The reaction Ti-O + H2 → Ti-H + H-O of one molecule with one Ti-O bond in a-SrTiO3 (at one 1.74 Å bond picked as typical, with the attacked Ti bonded to 5 O, and the leaving O to 1 Ti and 3 Sr at angles of 111°, 127° and 142° to the bond, at the transition state) was studied in r2SCAN+rVV10 (remark: a learned potential made the glass; other bonds change too; reducing the cations instead may be far more favourable; the attacked bond doesn't fully break), where its Bader charge of the attacked Ti equals 2.29 e, its Bader charge of the leaving O equals -1.21 e, its Bader charge of the molecule's attacking H equals -0.46 e and its Bader charge of the transferred H equals 0.36 e.
The reaction Ti-O + HCl → Ti-Cl + H-O of one molecule with one Ti-O bond in a-TiO2 (bare site, one typical 2.02 Å bond, target Ti with 6 O neighbors, leaving O with 3 Ti neighbors, angles to the bond 101° and 138°) was studied in r2SCAN+rVV10 (remark: a learned potential made the glass), where its Bader charge of the attacked Ti equals 2.34 e and its Bader charge of the leaving O equals -1.18 e.